crystal, system, method, shortest O(adsorbate)-W(surface) bond length [angstrom]
"MeCHO adsorbed on W(110), with half a layer of O in threefold hollows (2×1)", "adsorbed without dissociation, 0.88/nm²", vdW-DF2, 2.11